SnSb3 (space group R-3m), substitutional Al on the Sb site, 1 in 24 by DFT-r2SCAN → cell parameter a 8.609 Å, c lattice constant 11.27 Å, ⟨d⟩ from the doped site to its 6 NNs 2.998 Å, relative change in volume per atom -2.623 %
C15 Ru2Pu, substitutional Pt on the Ru site, 1 in 16 by DFT-PBEsol (remark: doubtful) → cell parameter a 7.410 Å, ⟨d⟩ from the doped site to its 6 NNs 2.652 Å, relative change in volume per atom 0.604 %
PdPtMg2 (space group Cmmm), substitutional Au on the Pt site, 25% Au by DFT-r2SCAN → cell parameter a 6.054 Å, unit-cell parameter b 6.953 Å, c lattice constant 2.998 Å, ⟨d⟩ from the doped site to its 12 NNs 2.860 Å, relative change in volume per atom 1.578 %
SnTl2SrCl6 (space group R3), substitutional Br on the Cl site (site 2 of 2), 1 in 18 by DFT-HSE06 → cell parameter a 7.817 Å, c lattice constant 19.45 Å, ⟨d⟩ from the doped site to its 4 NNs 3.189 Å, relative change in volume per atom 0.709 %
Cu2SnS3 (space group Cc), Bi substituting for S (site 3 of 3), 1 in 18 by DFT-r2SCAN → cell parameter a 6.715 Å, unit-cell parameter b 11.54 Å, c lattice constant 6.740 Å, ⟨d⟩ from the doped site to its 4 NNs 2.654 Å, relative change in volume per atom 2.596 %
kesterite CZTSe, substitutional Ge on the Sn site, 1 in 4 by DFT-r2SCAN → cell parameter a 5.678 Å, c lattice constant 11.31 Å, ⟨d⟩ from the doped site to its 4 NNs 2.431 Å, relative change in volume per atom -1.432 %
TaTiVC3 (space group P3m1) by DFT-r2SCAN → cell parameter a 3.067 Å, c lattice constant 7.425 Å
Ga7InSe4S4 (space group Pm) by r2SCAN+D3(BJ) → cell parameter a 6.416 Å, unit-cell parameter b 3.701 Å, c lattice constant 15.96 Å